Simulation summary

At the r2SCAN meta-GGA level, S on O's site in alpha-Ga2O3 (R-3c) (remark: this charge state isn't settled) shows a μ_S in the PAW sphere at defect charge state q = +5 of 0.38 μ_B.